Computed values

zinc-blende GaAs, As_Ga-Zn_Ga complex, most favourable atomic arrangement for each defect charge by DD-r2SCAN -> defect relaxation volume in charge state +1 at E_F = E_VBM 3.7 Å^3, trace of the relaxation volume tensor for q = +1, E_F at the CBM 22.0 Å^3, (dE_f/dε_∥)_min over orientations, (001) biaxial strain, tension positive, q = +1, E_F = E_VBM -21 meV/%, maximum dE_f/dε over defect orientations for biaxial tensile strain in the (001) plane, q = +1, E_F at the VBM -19 meV/%, strain derivative of the defect formation energy for uniaxial stress along [110] (tensile strain positive), charge state +1, E_F at the VBM, minimum over defect orientations -10 meV/%, formation energy change per unit tensile strain under [110] uniaxial stress, highest value over orientations, q = +1, E_F at the valence band maximum -9 meV/%
HfO2 in Pca21, Sc on Hf's site next to Ta on Hf's site, in its lowest form at each charge by DD-r2SCAN (remark: not checked against measurements) -> relaxation volume of the defect with charge 0 -2.9 Å^3, rate of change of formation energy with (001) in-plane biaxial tensile strain at charge 0 67 meV/%, strain coefficient of the formation energy for uniaxial stress along [100], tension positive, charge state q = 0 18 meV/%